Calculated properties

DD-r2SCANH run on RaB2PbO6 in R-3, neutral F interstitial, 30-atom cell finished: calculated gap between filled and empty levels = 1.541 eV, net spin moment of the cell = 1 μB, largest spin moment on one atom = 0.313 μB
r2SCAN+rVV10 run on HfZr₁₂Zn₃ in No. 123 finished: density of states within about 0.4 eV of the Fermi level = 0.962 states/eV per atom
HISS run on PdBiSe in P3m1, neutral N interstitial, 27-atom cell finished: density of states within about 0.4 eV of the Fermi level = 0.322 states/eV per atom
PBEsol+DMFT run on MnFe₂Si in No. 225, Pb at the Si position, substitution level 1/8 finished: largest lasting moment of a d shell in the paramagnet = 2.970 μB, largest instantaneous moment of a d shell = 3.249 μB